stannite Cu₂CdSiTe₄, +2.4% [110] uniaxial strain by GGA-PBEsol => strain-induced change in total energy 2.630 meV atom⁻¹
trigonal ordered WSe₀.₅Te₁.₅ (space group P3m1, No. 156), under 1.5 GPa by PBE+D3(BJ) => cell length a 3.421 Å, cell parameter along the c axis 13.30 Å, density 10.22 g/cm^3, mean nearest-neighbor separation 2.657 Å, shortest W–neighbor distance in the first coordination shell 2.551 Å, longest center-to-vertex distance in the W coordination polyhedron 2.717 Å
orthorhombic Cs₂Te₃ (space group Cmc2₁, No. 36), sheared by +2.25% between the [100] and [010] axes by r²SCAN => calculated E_gap 0.8 eV
MoReS4, sheet by GGA-PBE => formation energy from the elements -0.6 eV atom⁻¹
orthorhombic NiSi (space group Pmmn, No. 59) by DFT-LDA => density of electronic states g(E) within roughly 0.2 eV on either side of the Fermi level 0.272 states/eV per atom, Fermi velocity averaged over the Fermi surface 5.793 10⁵ m/s
perovskite HgTiO₃ (space group R3̄c, No. 167), +2% [11̄00] uniaxial strain by AM05 (remark: doubtful) => hole eff. mass (directional harmonic avg.) 3.848 mₑ
orthorhombic Co₃Cu₃Sn₂ (space group Pmm2, No. 25), -2.25% [010] uniaxial strain by GGA-PBEsol => cell volume per atom 13 Å³ per atom
AlP, 2D form by GGA-PBE => minimum optical phonon frequency ω_min at the Γ point (imaginary modes negative) 52.62 cm⁻¹